Computed values

Cl4 Li10 N1 P1 (Pm, no. 6)
functional: GGA-PBE
ΔEf: -1.15 eV/atom

barium strontium oxide BaSr2O3 (P-3m1, no. 164)
functional: GGA-PBEsol
ΔEf: -2.69 eV/atom

cesium silver sulfide CsAg3S2 (C2/m, no. 12)
functional: LDA
remark: doubtful: it includes the strain energy of another functional's geometry
ΔEf: -0.51 eV/atom

hafnium germanate (P2_1/m, no. 11)
functional: GGA-PBEsol
ΔEf: -2.57 eV/atom